[PBEsol] trigonal Hf11N12 (space group P-3m1): energy of formation = -1.8 eV per atom
[r²SCAN] KY2Au4 (space group I4/mmm): volume = 24 Å³ per atom